Q: What does LDA give for zinc blende GaN with Zn on 4.17% of the cation sites and Si on 4.17% of the cation sites (stress-free, one quasi-random Ga44Zn2Si2N48 cell) (remark: the same calculation in HSE06 missed its lab check)?
A: The computed band gap Eg (counting any defect levels) is 1.44 eV.

Task: estimate the HSE06 result for the nitrogen-vacancy pair (N_O–Vac_La) in hexagonal La2O3 (most stable configuration of each charge state) (remark: the supercell may bias an open shell's anisotropy; not checked against measurements).
Answer: ε(+2/+1) − E_VBM at ΔV/V = -1.5% (hydrostatic) 2.342 eV, ε(+2/+1) − E_VBM at ΔV/V = +1.5% (hydrostatic) 2.448 eV, CTL (+2/+1) referenced to the valence band edge, -2% in-plane biaxial strain on (001) 2.280 eV, CTL (+2/+1) referenced to the valence band edge, +2% in-plane biaxial strain on (001) 2.400 eV, (+2/+1) charge transition level above the VBM at -1% strain under uniaxial stress along [100], most favorable defect orientation 2.353 eV and (+2/+1) charge transition level above the VBM at +1% strain under uniaxial stress along [100], most favorable defect orientation 2.379 eV

Q: What does rev-vdW-DF2//r2SCAN+rVV10 give for ethanethiol adsorbed on methylated amorphous SiO2 with 2.8 Si-CH3/nm² and 1.4 OH/nm² (model of SiOCH) (lateral cell area: 1.45 nm²) (remark: not checked against measurements; one patch of a glass that a learned potential made; the slab may have a lower form)?
A: The energy change on adsorption of the intact molecule (negative if bound) is -0.61 eV.

Q: What does ωB97M-V/SMD//B3LYP-D4 give for the aqueous cleavage of the Si-O bond of Si(OH)2-O in the ring Si(OH)2O(Si(OH)2O)3 (a cluster model of SiO2) by F⁻ (3 additional explicit water molecules, 1 M etchant, associative mechanism) (remark: this method missed its lab check)?
A: The ΔG‡(25 °C, largest rise from reactants or any earlier minimum) is 47.9 kJ mol⁻¹, the log₁₀(k_TST/s⁻¹) per bond (25 °C, [etchant] = 1 M) is 4.4 and the dilute-limit log k at 25 °C (k = second-order Eyring rate constant per bond in M⁻¹ s⁻¹) is 7.1.

Task: estimate the r2SCAN+rVV10 on rescaled PBEsol geometries result for the step along [010] on the Al-ended (100) surface of RuAl [Pm-3m] (unreconstructed, one layer high, from the vicinal (301) surface with terraces 8.9 Å wide, lowest-energy edge termination in PBEsol at midway chemical potentials, whose least coordinated atom is Al with 6 neighbours, with 0.5 more Al atoms per period than the crystal and its terraces would have) (remark: this method missed its lab check).
Answer: step formation energy per period at chemical potentials midway between the elemental limits 1048 meV, step line energy at the midpoint of the chemical potential range bounded by the pure elements 351.5 meV/Å, E_step per period (Ru-rich, μ_Ru = μ of pure Ru) 1398 meV and E_step per period (Al-rich, μ_Al = μ of pure Al) 697 meV

Task: estimate the RPBE//rev-vdW-DF2 result for the elementary step CH2C* → CHC* + H* on β-Mo2N(001) (Mo/N termination) (remark: not checked against measurements).
Answer: energy of reaction with all species adsorbed separately 0.58 eV

Q: What does r2SCAN ΔSCF give for an O atom (neighbours Ga at 1.89 Å (which has 4 O), Ga at 1.89 Å (4 O), Ga at 1.91 Å (5 O)) in amorphous In-Ga oxide (In:Ga = 1:5) (defect-free, quenched sample 1) (remark: not checked against measurements; a learned potential made the glass)?
A: The O 1s core-level shift (CLS) from the mean O binding energy in the pristine film is 0.22 eV.

Q: What does DD-RSH-CAM give for a substitutional magnesium impurity at the carbon site (Mg_C) in 4H-SiC (2a site, CN = 4 (Si), d_avg = 1.89 Å) (remark: a further charge may be stable)?
A: The most positive thermodynamically stable charge state is 4 e and the lowest stable charge state is 0.00 e.

Task: estimate the transition-state theory on r2SCAN+rVV10 result for the reaction Pt(MeCp)Me3 → C9H15Pt* + H* (dissociative adsorption) on Ir(111), with a quarter layer of O in fcc hollows (2×2) (1.02 nm² slab cell) (remark: this method missed its lab check on barriers).
Answer: log10 k (s⁻¹) for barrier crossing from the adsorbed state, 100 °C 0.9, log10 k (s⁻¹) for barrier crossing from the adsorbed state, 200 °C 3.4, log10 k (s⁻¹) for barrier crossing from the adsorbed state, 300 °C 5.0 and log10 k (s⁻¹) for barrier crossing from the adsorbed state, 400 °C 6.2

Q: What does r2SCAN+rVV10 give for the reaction Si (adatom) + Ga (top layer) → Si (top layer) + Ga (adatom) (incorporation of an adatom) on clean GaN (11-20) (1.14 nm² slab cell)?
A: The mean adatom–host bond distance for silicon is 2.33 Å and the average bond length between Si in the topmost layer and the host atoms is 1.68 Å.

Task: estimate the rev-vdW-DF2 result for SiSiSi adsorbed on Rh(111) (remark: an adsorbate's atoms are at most weakly bonded to each other).
Answer: shortest interfacial Si–Rh bond, adsorbate Si to surface Rh 2.31 Å and Si–Si bond length in the adsorbate 2.81 Å

Q: What does optB88-vdW//rev-vdW-DF2 give for the surface reaction SiH2I2(ad) → SiH2I(ad) + I(ad) on the Si termination of C54-TiSi2(111) in the presence of 17.6 preadsorbed Ti atoms per nm² (simulation cell of 1.36 nm² in the surface plane) (remark: the same calculation in rev-vdW-DF2 missed its lab check on clean surfaces' barriers; no saddle, as the path falls straight to the products; a reactant or product has no intact minimum; further bonds break past the saddle)?
A: The top of the proposed energy profile, with the gas-phase reactant as the zero of energy is -5.23 eV.

Task: estimate the r2SCAN+rVV10 result for NEtMe2 adsorbed on bare Cu(111) (molecularly adsorbed at 1.14 per nm²).
Answer: net charge of the adsorbed species by Bader partitioning 0.03 e and work function shift upon adsorption -1.32 eV

Q: What does B2GP-PLYP-D3(BJ)//ωB97X-D3(BJ) give for the dissociative (e,2e) reaction of gas-phase CFCl3 leading to neutral CFCl2 and the Cl⁺ ion (remark: this method's mean absolute error is over its lab check's limit)?
A: The thermochemical threshold at 0 K is 15.97 eV.

Task: estimate the PBEsol ΔSCF on r2SCAN geometries result for a substitutional antimony impurity at the gallium site (Sb_Ga) in wurtzite GaN (charge 0, atom: N with 4 Ga at 1.89 to 2.22 Å, 2.7 Å from the defect) (remark: such values missed their lab check).
Answer: N 1s BE shift vs. pristine crystal -1.27 eV

Q: What does r²SCAN give for an In atom (neighbours O at 2.07, 2.13, 2.14, 2.17 and 2.34 Å; nearest metal Ga at 3.28 Å; 5.01 Å from the defect) at an O vacancy (charge +1; the missing O was bonded to 1 In and 3 Zn; nearest metals Zn at 1.9 Å, Zn at 2.1 Å, In at 2.1 Å, Zn at 2.5 Å and Ga at 3.3 Å) in InGaZnO4 with an amorphous structure (remark: not checked against measurements; a learned potential made the glass; it may ionize in a larger cell; this method's Ga and In couplings were 30 to 70% too small in two measured radicals; the isotropic part lacks core polarization; this form is never the stable one in HSE06)?
A: The A_iso(¹¹⁵In) is 163 MHz, the weakest principal hyperfine coupling to the indium-115 nucleus is 161 MHz, the intermediate-magnitude principal value of the ¹¹⁵In hyperfine tensor is 161 MHz and the ¹¹⁵In A-tensor principal value (largest by absolute value) is 166 MHz.